First-principles data

TiCdCu2Se4 (space group I-42m) by r2SCAN+rVV10 → calculated E_g^dir 0.84 eV